Computed values

| compound | system | functional | remark | shortest H–Ru bond length between adsorbate and surface [Å] | intra-adsorbate H–H bond length [Å] |
|---|---|---|---|---|---|
| H2 adsorbed on Ru(0001) precovered with 1.9 dmpd per nm² | 1.59 nm² cell, dmpd: 2,4-dimethylpentadienyl | rev-vdW-DF2 | an adsorbed state may be short-lived | 1.70 | 0.97 |